a 3-atom Ta cluster on bare α-Al2O3(0001), lowest form found, unreacted with the surface by DFT (PBEsol) (remark: the same calculation in r2SCAN+rVV10 missed its lab check) => Eb/n relative to isolated adatoms (positive = attractive) 1.89 eV, energy cost of splitting off one atom as an isolated adatom 3.45 eV, energy per atom relative to the bulk metal 2.98 eV, E_bind per atom, free-atom reference (positive = stable) 5.95 eV
2-atom tin cluster on the (0001) surface of titanium, lowest-energy structure found, unreacted with the surface by RPBE (remark: the same calculation in r2SCAN+rVV10 missed its lab check; the slab's magnetism may be an artefact) => Eb/n relative to isolated adatoms (positive = attractive) 0.04 eV, energy cost of splitting off one atom as an isolated adatom 0.08 eV, E_bind per atom, free-atom reference (positive = stable) 3.82 eV
Mo_6 on θ-TaN(0001) terminated by 1 ML NH at the next N sites, lowest-energy structure found, unreacted with the surface by r²SCAN+rVV10 (remark: this method missed its lab check; a larger cell may hold a lower, longer shape; rests on an intact structure that is metastable against reacting with the surface; the program warned about an electronic state; the slab's magnetism may be an artefact; an idealized termination) => Eb/n relative to isolated adatoms (positive = attractive) 0.77 eV, energy per atom relative to the bulk metal 2.46 eV, E_bind per atom, free-atom reference (positive = stable) 3.53 eV, E_4 + E_2 − EN (adsorbed clusters, N the total number of atoms) 1.81 eV, E_3 + E_3 − EN (adsorbed clusters, N the total number of atoms) 1.44 eV
a 2-atom W cluster on bare monoclinic HfO2(-111), lowest form found, unreacted with the surface by HSE06+D3(BJ)//r²SCAN+rVV10 (remark: the same calculation in r2SCAN+rVV10 missed its lab check; rests on an intact structure that is metastable against reacting with the surface) => Eb/n relative to isolated adatoms (positive = attractive) 1.55 eV, energy cost of splitting off one atom as an isolated adatom 3.10 eV, E_bind per atom, free-atom reference (positive = stable) 3.75 eV
Ag_4 on bare wz-ZnO(10-10), lowest-energy structure found, unreacted with the surface by HSE06+D3(BJ)//r²SCAN+rVV10 (remark: the same calculation in r2SCAN+rVV10 missed its lab check) => Eb/n relative to isolated adatoms (positive = attractive) 0.86 eV, E_bind per atom, free-atom reference (positive = stable) 1.99 eV, E_2 + E_2 − EN (adsorbed clusters, N the total number of atoms) 0.37 eV
a 3-atom Al cluster on TiN(111), with a full layer of O in the places of the next N, lowest form found, unreacted with the surface by r²SCAN+rVV10 (remark: this method missed its lab check; an idealized termination) => Eb/n relative to isolated adatoms (positive = attractive) -0.26 eV, energy cost of splitting off one atom as an isolated adatom -0.37 eV, energy per atom relative to the bulk metal 0.26 eV, E_bind per atom, free-atom reference (positive = stable) 3.48 eV
W_6/α-cristobalite SiO2(101) with 4.9 single Si–OH groups per nm², lowest-energy structure found, unreacted with the surface by rev-vdW-DF2 (remark: the same calculation in r2SCAN+rVV10 missed its lab check; may include a change of the surface itself; rests on an intact structure that is metastable against reacting with the surface) => Eb/n relative to isolated adatoms (positive = attractive) 4.82 eV, energy cost of splitting off one atom as an isolated adatom 6.13 eV, energy per atom relative to the bulk metal 3.31 eV, E_bind per atom, free-atom reference (positive = stable) 5.42 eV, E_3 + E_3 − EN (adsorbed clusters, N the total number of atoms) 7.87 eV
W cluster with 3 atoms on W(110), lowest-energy structure found, unreacted with the surface by RPBE (remark: the same calculation in r2SCAN+rVV10 missed its lab check) => Eb/n relative to isolated adatoms (positive = attractive) 0.20 eV, energy cost of splitting off one atom as an isolated adatom 0.39 eV, energy per atom relative to the bulk metal 1.03 eV, E_bind per atom, free-atom reference (positive = stable) 6.63 eV
TaC(100)-supported Ir_3 cluster (bare support), lowest-energy structure found, unreacted with the surface by DFT (PBEsol) (remark: the same calculation in r2SCAN+rVV10 missed its lab check) => Eb/n relative to isolated adatoms (positive = attractive) 0.75 eV, energy cost of splitting off one atom as an isolated adatom 1.12 eV, energy per atom relative to the bulk metal 1.17 eV, E_bind per atom, free-atom reference (positive = stable) 7.21 eV
GaAs(110)-supported Au_6 cluster (bare support), lowest-energy structure found, unreacted with the surface by HSE06+D3(BJ)//r²SCAN+rVV10 (remark: the same calculation in r2SCAN+rVV10 missed its lab check; the flat form isn't level) => Eb/n relative to isolated adatoms (positive = attractive) 0.69 eV, E_bind per atom, free-atom reference (positive = stable) 2.95 eV, E_4 + E_2 − EN (adsorbed clusters, N the total number of atoms) 0.75 eV
cluster of 5 In atoms on Si(111) terminated by a single H on each top Si atom, lowest-energy structure found, unreacted with the surface by r²SCAN+rVV10 (remark: this method missed its lab check; a larger cell may hold a lower, longer shape; rests on an intact structure that is metastable against reacting with the surface) => Eb/n relative to isolated adatoms (positive = attractive) 0.82 eV, energy cost of splitting off one atom as an isolated adatom 1.15 eV, E_bind per atom, free-atom reference (positive = stable) 1.58 eV, E_3 + E_2 − EN (adsorbed clusters, N the total number of atoms) 2.12 eV
Mo_2 cluster on the clean α-MoO3(010) surface, lowest-energy structure found, unreacted with the surface by DFT (PBEsol) (remark: the same calculation in r2SCAN+rVV10 missed its lab check) => Eb/n relative to isolated adatoms (positive = attractive) 0.61 eV, energy cost of splitting off one atom as an isolated adatom 1.22 eV, energy per atom relative to the bulk metal 0.67 eV, E_bind per atom, free-atom reference (positive = stable) 6.45 eV
2-atom niobium cluster on the (0001) surface of ruthenium, lowest-energy structure found, unreacted with the surface by DFT (PBEsol) (remark: the same calculation in r2SCAN+rVV10 missed its lab check) => Eb/n relative to isolated adatoms (positive = attractive) -0.08 eV, energy cost of splitting off one atom as an isolated adatom -0.17 eV, energy per atom relative to the bulk metal 0.14 eV
MgO(100)-supported Ni_5 cluster (bare support), lowest-energy structure found, unreacted with the surface by r²SCAN+rVV10 (remark: this method missed its lab check) => Eb/n relative to isolated adatoms (positive = attractive) 1.44 eV, energy cost of splitting off one atom as an isolated adatom 2.26 eV, energy per atom relative to the bulk metal 1.88 eV, E_bind per atom, free-atom reference (positive = stable) 2.97 eV, E_3 + E_2 − EN (adsorbed clusters, N the total number of atoms) 2.41 eV
Pd_5 cluster supported on a MoS2 monolayer, lowest-energy structure found, unreacted with the surface by DFT (PBEsol) (remark: the same calculation in r2SCAN+rVV10 missed its lab check) => Eb/n relative to isolated adatoms (positive = attractive) 0.24 eV, energy cost of splitting off one atom as an isolated adatom 0.33 eV, energy per atom relative to the bulk metal 1.42 eV, E_bind per atom, free-atom reference (positive = stable) 3.02 eV, E_3 + E_2 − EN (adsorbed clusters, N the total number of atoms) 0.57 eV
a 3-atom Ru cluster on monolayer 1T-HfS2, lowest form found, unreacted with the surface by rev-vdW-DF2 (remark: the same calculation in r2SCAN+rVV10 missed its lab check; a much lower form may have been missed; rests on an intact structure that is metastable against reacting with the surface) => Eb/n relative to isolated adatoms (positive = attractive) 0.38 eV, energy per atom relative to the bulk metal 1.87 eV, E_bind per atom, free-atom reference (positive = stable) 5.29 eV
3-atom nickel cluster on the (111) surface of copper, lowest-energy structure found, unreacted with the surface by r²SCAN+rVV10 (remark: this method missed its lab check) => Eb/n relative to isolated adatoms (positive = attractive) 0.51 eV, energy cost of splitting off one atom as an isolated adatom 1.08 eV, energy per atom relative to the bulk metal 1.20 eV, E_bind per atom, free-atom reference (positive = stable) 3.65 eV
Fe_3 cluster supported on a WSe2 monolayer, lowest-energy structure found, unreacted with the surface by r²SCAN+rVV10 (remark: this method missed its lab check) => Eb/n relative to isolated adatoms (positive = attractive) 0.78 eV, energy per atom relative to the bulk metal 2.83 eV, E_bind per atom, free-atom reference (positive = stable) 2.06 eV
AlN(10-10)-supported Cu_6 cluster (bare support), lowest-energy structure found, unreacted with the surface by DFT (PBEsol) (remark: the same calculation in r2SCAN+rVV10 missed its lab check; the flat form isn't level) => Eb/n relative to isolated adatoms (positive = attractive) 0.87 eV, energy cost of splitting off one atom as an isolated adatom 1.14 eV, energy per atom relative to the bulk metal 0.81 eV, E_bind per atom, free-atom reference (positive = stable) 3.27 eV, E_4 + E_2 − EN (adsorbed clusters, N the total number of atoms) 1.37 eV, E_3 + E_3 − EN (adsorbed clusters, N the total number of atoms) 1.18 eV
a 6-atom Ru cluster on bare β-Mo2N(001), lowest form found, unreacted with the surface by r²SCAN+rVV10 (remark: this method missed its lab check; a larger cell may hold a lower, longer shape; rests on an intact structure that is metastable against reacting with the surface; the slab's magnetism may be an artefact) => Eb/n relative to isolated adatoms (positive = attractive) 0.38 eV, energy cost of splitting off one atom as an isolated adatom 0.45 eV, E_4 + E_2 − EN (adsorbed clusters, N the total number of atoms) 1.28 eV, E_3 + E_3 − EN (adsorbed clusters, N the total number of atoms) 1.38 eV
Ni_3 on β-Mo2N-structured tetragonal W2N(001), bare surface, lowest-energy structure found, unreacted with the surface by RPBE (remark: the same calculation in r2SCAN+rVV10 missed its lab check; rests on an intact structure that is metastable against reacting with the surface; the surface is metastable, as it has a lower form) => Eb/n relative to isolated adatoms (positive = attractive) -0.01 eV, energy cost of splitting off one atom as an isolated adatom 0.50 eV, energy per atom relative to the bulk metal 0.23 eV, E_bind per atom, free-atom reference (positive = stable) 3.90 eV
TiC(100)-supported W_6 cluster (bare support), lowest-energy structure found, unreacted with the surface by r²SCAN+rVV10 (remark: this method missed its lab check) => Eb/n relative to isolated adatoms (positive = attractive) 1.29 eV, energy cost of splitting off one atom as an isolated adatom 1.79 eV, energy per atom relative to the bulk metal 2.03 eV, E_bind per atom, free-atom reference (positive = stable) 6.32 eV, E_4 + E_2 − EN (adsorbed clusters, N the total number of atoms) 2.66 eV
W_3 cluster supported on a MoSe2 monolayer, lowest-energy structure found, unreacted with the surface by DFT (PBEsol) (remark: the same calculation in r2SCAN+rVV10 missed its lab check; rests on an intact structure that is metastable against reacting with the surface; the flat form isn't level) => Eb/n relative to isolated adatoms (positive = attractive) 2.69 eV, energy cost of splitting off one atom as an isolated adatom 4.58 eV, energy per atom relative to the bulk metal 4.51 eV, E_bind per atom, free-atom reference (positive = stable) 4.63 eV
graphene-supported Rh_5 cluster, lowest-energy structure found, unreacted with the surface by DFT (PBEsol) (remark: the same calculation in r2SCAN+rVV10 missed its lab check) => Eb/n relative to isolated adatoms (positive = attractive) 1.54 eV, energy cost of splitting off one atom as an isolated adatom 2.27 eV, energy per atom relative to the bulk metal 2.79 eV, E_bind per atom, free-atom reference (positive = stable) 3.88 eV, E_3 + E_2 − EN (adsorbed clusters, N the total number of atoms) 3.57 eV
Mo cluster with 5 atoms on Mo(110), lowest-energy structure found, unreacted with the surface by r²SCAN+rVV10 (remark: this method missed its lab check) => Eb/n relative to isolated adatoms (positive = attractive) 0.40 eV, energy cost of splitting off one atom as an isolated adatom 0.35 eV, energy per atom relative to the bulk metal 0.74 eV, E_bind per atom, free-atom reference (positive = stable) 5.25 eV, E_3 + E_2 − EN (adsorbed clusters, N the total number of atoms) 0.79 eV
Mo_2 on clean β-Si3N4(0001), lowest-energy structure found, unreacted with the surface by HSE06+D3(BJ)//r²SCAN+rVV10 (remark: the same calculation in r2SCAN+rVV10 missed its lab check; an atom lies within the surface; the program warned about an electronic state; the surface is metastable, as it has a lower form) => Eb/n relative to isolated adatoms (positive = attractive) -0.06 eV, energy cost of splitting off one atom as an isolated adatom -0.11 eV, E_bind per atom, free-atom reference (positive = stable) 5.20 eV
a 5-atom Co cluster on bare ZrN(100), lowest form found, unreacted with the surface by RPBE (remark: the same calculation in r2SCAN+rVV10 missed its lab check) => Eb/n relative to isolated adatoms (positive = attractive) 0.83 eV, energy cost of splitting off one atom as an isolated adatom 1.48 eV, energy per atom relative to the bulk metal 1.05 eV, E_bind per atom, free-atom reference (positive = stable) 3.30 eV, E_3 + E_2 − EN (adsorbed clusters, N the total number of atoms) 1.93 eV
2-atom cobalt cluster on the (111) surface of platinum, lowest-energy structure found, unreacted with the surface by r²SCAN+rVV10 (remark: this method missed its lab check; includes a change of the slab's own moment; the program warned about an electronic state) => Eb/n relative to isolated adatoms (positive = attractive) 0.00 eV, energy cost of splitting off one atom as an isolated adatom 0.01 eV, E_bind per atom, free-atom reference (positive = stable) 4.16 eV